First-principles data

compound	symmetry	method	average volume per atom [A^3/atom]
Pb7 Se8 Sn1	Fm3̄m, #225	BEEF-vdW	30.7
Ag2 Ba1 Se1 Si1 Te3	Cm, #8	GGA-PBEsol	29.3